{"compound": "GaGeI", "space_group": "Cmcm", "method": "HSE06 with spin-orbit coupling where it matters, over all directions", "electron effective mass [electron masses]": 0.22}
{"compound": "strontium technetium nitride (SrTcN3)", "space_group": "C2/c", "method": "r2SCAN, without spin-orbit coupling, over all directions", "electron effective mass [electron masses]": 3.40}
{"compound": "zinc indium selenide", "space_group": "I-4", "method": "HSE06 with spin-orbit coupling where it matters, over all directions", "electron effective mass [electron masses]": 0.16}
{"compound": "silver beryllium tin selenide (Ag2BeSnSe4)", "space_group": "I-42m", "method": "HSE06 with spin-orbit coupling where it matters, over all directions", "electron effective mass [electron masses]": 0.15}
{"compound": "magnesium perchlorate", "space_group": "P21/c", "method": "r2SCAN+rVV10, without spin-orbit coupling, over all directions", "electron effective mass [electron masses]": 0.69}
{"compound": "cadmium metagermanate", "space_group": "C2/c", "method": "r2SCAN+rVV10, without spin-orbit coupling, over all directions", "electron effective mass [electron masses]": 0.29}
{"compound": "sodium bismuth oxide (NaBiO2)", "space_group": "C2/c", "method": "HSE06 with spin-orbit coupling where it matters, over all directions", "electron effective mass [electron masses]": 0.48}
{"compound": "osmium germanide (Os2Ge3)", "space_group": "P-4c2", "method": "HSE06 with spin-orbit coupling where it matters, over all directions", "electron effective mass [electron masses]": 1.62}
{"compound": "FeBrCl", "space_group": "P63mc", "method": "HSE06 with spin-orbit coupling where it matters, over all directions", "remark": "without spin-orbit coupling", "electron effective mass [electron masses]": 8.62}
{"compound": "In5As3Se3", "space_group": "Pmm2", "method": "HSE06 with spin-orbit coupling where it matters, over all directions", "electron effective mass [electron masses]": 0.10}
{"compound": "Ra2PrInSe5", "space_group": "Cmc21", "method": "HSE06 with spin-orbit coupling where it matters", "remark": "without spin-orbit coupling", "electron effective mass [electron masses]": 0.25}
{"compound": "Ga4SnSb2Se", "space_group": "I-42m", "method": "HSE06 with spin-orbit coupling where it matters, over all directions", "electron effective mass [electron masses]": 0.06}
{"compound": "calcium zinc phosphide (CaZn2P2)", "space_group": "P-3m1", "method": "r2SCAN+rVV10, without spin-orbit coupling, over all directions", "electron effective mass [electron masses]": 0.34}
{"compound": "stannite Ag2CdGeSe4", "method": "HSE06 with spin-orbit coupling where it matters, over all directions", "electron effective mass [electron masses]": 0.11}
{"compound": "copper beryllium tin sulfide (Cu2BeSnS4)", "space_group": "I-42m", "method": "HSE06 with spin-orbit coupling where it matters, over all directions", "electron effective mass [electron masses]": 0.27}
{"compound": "tetragonal thallium indium ditelluride", "method": "HSE06 with spin-orbit coupling where it matters, over all directions", "electron effective mass [electron masses]": 0.56}